Crystal, Symmetry, Functional, Shear modulus (Hill average) [GPa], Young's modulus (Hill average) [GPa], Highest zone-centre vibration of the computed cell [cm⁻¹], Energy relative to the P-3m1 order [meV/atom], Poisson's ratio (Hill average), Longitudinal speed of sound in a polycrystal [km/s]
AlNi₄Hf₂Mg, No. 149, PET-OMat-S (machine-learned potential), 53.59, 142.2, 349.4, -1.283, 0.327, 4.806